## GaIn3P3As in Amm2, +2% biaxial strain in the (001) plane
GW (G0W0@r²SCAN) results
theoretical bandgap energy: 1.0 eV